formula	space group	lab value	functional	computed E_g [eV]
Nb5Ru3	P4/mmm	-	HSE06	0.00
CuGaTe2	P-4m2	CuGaTe2 (chalcopyrite, I-42d): band gap 1.23 eV	WC	0.00